Calculated properties

With a mean-field microkinetic model on RPBE//rev-vdW-DF2 (worse than guessing on published processes), we obtain for thermal ALD of rhodium on Rh(111) with [RhCl(PF₃)₂]2 as the precursor and HCOOH as the co-reactant (doses: 10 Pa for 2 s then 100 Pa for 10 s, with 5 s purges) (remark: this model missed its lab check; no growth of Rh; that may be false, as this functional puts deposition too far uphill) a net Rh growth per cycle (100 °C) of 0.00 atoms/nm² and a net Rh growth per cycle (200 °C) of 0.0061 atoms/nm².